compound	space group	system	method	result
BeZnHg3Te5	Pm	-2% biaxial strain in the (001) plane	GW (G₀W₀@r²SCAN)	calculated Eg^dir 0.704 eV
ordered GeSe0.25Te0.75	Pmc21	+3% biaxial strain in the (001) plane, other dimensions held	evGW0@r²SCAN	calculated Eg^dir 0.674 eV
Cu2SiSe3	Cc	-	LC-ωPBE	calculated Eg^dir 6.210 eV; median photon energy hν for optical transitions 10.67 eV
YScTl2Se4	P2/m	-	B3LYP	calculated Eg^dir 2.064 eV